Calculated properties

compound  space group  system  experiment  functional  remark  result
Ru₂Al₃  I4/mmm, tetragonal  point defect Mo_Al (next to 6 Al and 8 Ru), 1 in 15  -  LDA  doubtful: it includes the strain energy of another functional's geometry  ΔE_sub 1.3 eV
Fe  P6/mmm, hexagonal  (101̄0) slab, 4.5 Å film  Fe (bcc, Im-3m): mean surface energy = 2.1 J/m²  LDA  doubtful: it includes the strain energy of another functional's geometry  E_surf 3.8 J/m^2
ScZn₂Ga  P4/mmm, tetragonal  point defect Sc_Zn×, 32-atom cell  -  GGA-PBEsol  -  D(E) averaged from about 0.4 eV below to about 0.4 eV above EF 0.562 states/eV per atom
CoAgCu₄  P4mm, tetragonal  (110) slab, 5.5 Å film  -  HISS  doubtful: it includes the strain energy of another functional's geometry  E_surf 1.1 J/m^2
RbK₂OsO₄  I4̄m2, tetragonal  (100) slab, 15.8 Å film  -  HSE  -  IP 4.3 eV
MgAg₂TiSe₄  I4̄, tetragonal  point defect Ti_Mg×, 32-atom cell  -  PBEsol+DMFT  -  maximum long-time d-shell magnetic moment in the paramagnetic phase 1.946 μB; maximum short-time (τ = 0) d-shell moment 2.209 μB
ThZrTiO6  Cm  -  -  SevenNet-0 (machine-learned potential)  -  highest zone-center phonon frequency of the computed cell 705.1 cm^-1; E_mix (ref. ThTi₂O₆ and ThZr₂O₆, both C2/m) 11.82 meV/atom
Hf₃CN₂  P4/mmm, tetragonal  point defect v_N× (site 2 of 3), 48-atom cell  -  r²SCAN  -  D(E) averaged from about 0.4 eV below to about 0.4 eV above EF 0.243 states/eV per atom
CoPt₂Ni₄  R3m, rhombohedral  (112̄0) slab, 6.5 Å film  -  EAM (force field)  -  E_surf 2.3 J/m^2
CaPdCuZn  R3m  (11-20) surface, 8.5 Å film  -  r²SCAN  -  E_surf 1.1 J/m^2
CaYAuGe  F4̄3m, cubic  (110) slab, 10.1 Å film  -  LDA  -  workfunction 3.1 eV
MgSn₃Zn₄O₈  Pm, monoclinic  point defect F_O (site 8 of 8), 1 in 16  -  r2SCAN+D3(BJ)  -  total magnetic moment per cell 1 μB; largest local magnetic moment (spin contribution) 0.043 μB